Crystal & Symmetry & System & Method & Result \\
\hline
Al$_3$Ga$_2$Sb$_5$ & Imm2, orthorhombic & (100) face, 6.5 Å thick film & r2SCAN meta-GGA & mean distance to the nearest neighbour 2.659 Å; distance between the film's outermost nuclei 4.874 Å; shortest distance between two atoms 2.641 Å \\
Mg$_4$I$_3$Br$_5$ & - & ultrathin sheet & DFT-LDA & mean distance to the nearest neighbour 2.698 Å; height between the outermost atoms 3.531 Å; lattice constant a 7.773 Å; lattice constant b 13.39 Å; mean distance from I to its 3 nearest neighbours 2.851 Å; mean distance from Br to its 3 nearest neighbours 2.656 Å \\
MoTiSi$_2$ & P2$_1$/m, monoclinic & (100) face, 9.7 Å thick film & GGA-PBEsol & mean distance to the nearest neighbour 2.501 Å; distance between the film's outermost nuclei 8.032 Å; shortest distance between two atoms 2.457 Å \\
Pb5Se4Te & C2/m & (110) surface, 8.2 Å film & GGA-PBEsol & mean distance to the nearest neighbour 2.837 Å; distance between the film's outermost nuclei 7.144 Å; shortest distance between two atoms 2.737 Å \\
RbC$_8$ & P6/mmm, hexagonal & (10-10) face, 8.6 Å thick film & GGA-PBE & mean distance to the nearest neighbour 1.612 Å; distance between the film's outermost nuclei 9.117 Å; shortest distance between two atoms 1.429 Å \\
GaInN$_2$ & - & (11-20)-oriented slab, thickness t ≈ 8 Å (ordered-cell indices), Sc substitution at the outermost In sites & DFT-LDA & mean distance to the nearest neighbour 1.938 Å; height between the outermost atoms 6.815 Å; distance from a replaced site to the nearest atom of the rest of the film 1.980 Å \\
FeSb & P6$_3$/mmc, hexagonal & (10-10) face, 6.8 Å thick film & GGA-PBEsol & mean distance to the nearest neighbour 2.491 Å; distance between the film's outermost nuclei 5.601 Å; shortest distance between two atoms 2.412 Å \\
B2CS & R3m & (11-20) surface, 7.2 Å film & GGA-PBEsol & mean distance to the nearest neighbour 1.637 Å; distance between the film's outermost nuclei 6.278 Å; shortest distance between two atoms 1.458 Å \\